Computed values

ωB97X-D3(BJ) run on bimolecular gas-phase abstraction step H + Ta(CH3)3Cl2 → Ta(CH2)(CH3)2Cl2 + H2 finished: C–H interatomic distance for the bond that reacts in the first reactant = 1.10 angstrom, MBO(C–H) for the reacting bond in the first reactant = 0.93, Ta partial charge in the first reactant (Hirshfeld scheme) = 0.68 e, Hirshfeld charge q(C) at the first reactant's reaction site = -0.27 e
ωB97X-D3(BJ) run on the reactant complex of the gas-phase abstraction Co(acac)2 + CH3 → Co(CH3C(O)CHC(CH2)O)(acac) + CH4, quintet; acac: acetylacetonate finished: C–H separation for the bond that undergoes scission in the reaction = 1.10 angstrom, Mayer bond order of the reaction's scissile C–H bond = 0.95, d(C–H) for the bond formed by the reaction = 4.08 angstrom, bond order (Mayer) of the C–H bond formed on going from reactants to products = 0.00
ωB97X-D3(BJ) run on the gas-phase abstraction Ru(cymene)(chd) + CH3 → Ru(cyclo[C(C(CH3)2)CHCHC(CH3)CHCH])(chd) + CH4, chd: 1,3-cyclohexadiene, cymene: p-cymene finished: C–H interatomic distance for the bond that reacts in the first reactant = 1.10 angstrom, MBO(C–H) for the reacting bond in the first reactant = 0.92, Ru partial charge in the first reactant (Hirshfeld scheme) = 0.32 e, Hirshfeld charge q(C) at the first reactant's reaction site = -0.03 e
ωB97X-D3(BJ) run on gas-phase abstraction Pt(CH3)3Cp + NH2 → Pt(CH2)(CH3)2Cp + NH3 finished: C–H interatomic distance for the bond that reacts in the first reactant = 1.10 angstrom, MBO(C–H) for the reacting bond in the first reactant = 0.94, Pt partial charge in the first reactant (Hirshfeld scheme) = 0.49 e, Hirshfeld charge q(C) at the first reactant's reaction site = -0.22 e
ωB97X-D3(BJ) run on transition state of the gas-phase abstraction Rh(MeCp)(chd) + NH2 → Rh(cyclo[C(CH2)CHCHCHCH])(chd) + NH3, doublet path; chd: 1,3-cyclohexadiene finished: length of the breaking C–H bond = 1.27 angstrom, MBO(C–H) for the breaking bond = 0.63, r(N–H) for the bond being formed = 1.34 angstrom, Mayer bond order of the forming N-H bond = 0.44
ωB97X-D3(BJ) run on the reactant complex of the gas-phase abstraction Rh(MeCp)(chd) + Br → Rh(cyclo[CH2CHCHCHCHCH])(MeCp) + HBr, doublet; chd: 1,3-cyclohexadiene finished: C–H separation for the bond that undergoes scission in the reaction = 1.10 angstrom, Mayer bond order of the reaction's scissile C–H bond = 0.91, d(Br–H) for the bond formed by the reaction = 2.70 angstrom, bond order (Mayer) of the Br–H bond formed on going from reactants to products = 0.00
ωB97X-D3(BJ) run on reactant complex of the gas-phase abstraction Sc(Me-amd)Cp2 + OH → Sc(CH3NC(CH3)NCH2)Cp2 + H2O, doublet; Me-amd: N,N'-dimethylacetamidinate finished: C–H separation for the bond that undergoes scission in the reaction = 1.10 angstrom, Mayer bond order of the reaction's scissile C–H bond = 0.96, d(O–H) for the bond formed by the reaction = 3.99 angstrom, bond order (Mayer) of the O–H bond formed on going from reactants to products = 0.00
ωB97X-D3(BJ) run on gas-phase abstraction Ru(CH3)Cp(CO)2 + CH3 → Ru(CH2)Cp(CO)2 + CH4 finished: C–H interatomic distance for the bond that reacts in the first reactant = 1.10 angstrom, MBO(C–H) for the reacting bond in the first reactant = 0.96, Ru partial charge in the first reactant (Hirshfeld scheme) = 0.33 e, Hirshfeld charge q(C) at the first reactant's reaction site = -0.25 e
ωB97X-D3(BJ) run on the transition state of the gas-phase abstraction Al(CH3)2Cl + F → Al(CH2)(CH3)Cl + HF, doublet path finished: length of the breaking C–H bond = 1.65 angstrom, MBO(C–H) for the breaking bond = 0.29, r(F–H) for the bond being formed = 1.04 angstrom, Mayer bond order of the forming F-H bond = 0.64